Simulation summary

r²SCAN+rVV10 gives MgHfAu2 in Fm-3m an atomic volume of 18.2 Å³ per atom.